First-principles data

GaAl(PO4)2 (space group No. 5), at 300 K; r²SCAN; frequency below which heat is carried in 100 nm grains (50%) 72 cm-1; frequency below which heat is carried in 100 nm grains (90%) 169 cm-1
HgZn(SeCN)4 (space group No. 82); r²SCAN; rms displacement along one axis at 0 K (Hg) 0.047 Å; rms displacement along one axis at 0 K (Zn) 0.054 Å; rms displacement along one axis at 0 K (C) 0.073 Å; rms displacement along one axis at 0 K (N) 0.084 Å; rms displacement along one axis at 0 K (Se) 0.057 Å
Al0.8125Ga0.1875N/In0.1875Ga0.8125N on GaN(0001); HSE06 + spin-orbit coupling (remark: this method failed a lab check: barrier for holes); hole barrier from the first layer into the second -0.605 eV
SrCaVF6 (space group P-31c); r²SCAN + spin-orbit coupling; magnetic anisotropy energy 0.013 meV per magnetic atom
Cu2SnSeS2 (space group Cmc21); GW (G0W0@HSE06); calculated least direct gap 0.76 eV
KPbFeOF6 (space group No. 11); r²SCAN+U; largest spin moment within a sphere 4.03 μB
TaNiRhIr (space group No. 47); r²SCAN; field gradient Vzz (Ir) 12.1 ×10²¹ V/m²; field gradient's asymmetry (Ir) 0.42
Nb2Co2Pd (space group No. 127); r²SCAN + spin-orbit coupling; magnetic anisotropy constant 0.0078 MJ/m³; magnetic anisotropy energy 0.0017 meV per magnetic atom
HfRhPtAu (space group No. 119), 197Au Mössbauer spectrum; r²SCAN; quadrupole splitting (Au) -2.21 mm/s; field gradient Vzz (Au) -20.9 ×10²¹ V/m²; field gradient's asymmetry (Au) 0.00
Ba2PtGaO6 (space group No. 166); HSE06; calculated band gap 0.71 eV
bilayer with PtSTe on top of PdS2; r²SCAN+rVV10 with HSE06 band edges (remark: this method missed its lab check); electron barrier from the lower sheet into the upper 0.163 eV
Ca4Ag2AuIn (space group R-3m); r²SCAN; field gradient Vzz (Au) 5.29 ×10²¹ V/m²; field gradient's asymmetry (Au) 0.00; quadrupole coupling size (Au) 69.9 MHz; highest NQR line (Au) 35.0 MHz
Ba2RhTeO6 (space group No. 166), holes; r²SCAN + spin-orbit coupling (remark: The undoped crystal's own electrons and holes change the coefficient by 10 μV/K or more up to 10¹⁸ per cm³ at 900 K, and the second set's often at heavier doping and lower temperature too. Those values hang on the gap, and on giving electrons and holes the same relaxation time. r2SCAN usually makes a gap too narrow. HSE06 gives these bands a gap of 1.47 eV); Seebeck coefficient at 900 K (doping 1e+21 per cm³) 19 μV/K
Sr7W4O19 (space group No. 12), holes; r²SCAN + spin-orbit coupling (remark: The holes are so heavy that they may hop rather than move in bands, which the calculation assumes); highest power factor over relaxation time (300 K) 7.1 ×10¹⁰ W/(m K² s); highest power factor over relaxation time (600 K) 8.2 ×10¹⁰ W/(m K² s)
KSbPo2 (space group No. 15); r²SCAN+rVV10 shifted to the HSE06 gap; direct absorption at 589 nm 39 per μm
K2CuZnF6 (space group No. 127); r²SCAN+U; volume 13.3 Å³/atom